r2SCAN gives an ordered alloy with Te on 1 of 16 Cu sites in Cu (Fm-3m) (neutral Cu15Te cell of symmetry Im-3m, in tension along [110], other stresses relaxed) a length of the most stretched Cu–Cu bond at 0% tensile strain of 2.500 angstrom, a length of the most stretched Cu–Cu bond at 1% tensile strain of 2.530 angstrom, a length of the most stretched Cu–Cu bond at 2.5% tensile strain of 2.575 angstrom, a length of the most stretched Cu–Cu bond at 5% tensile strain of 2.659 angstrom, a length of the most stretched Cu–Cu bond at 6.2% tensile strain of 2.704 angstrom and a length of the most stretched Cu–Cu bond at 7.5% tensile strain of 2.749 angstrom.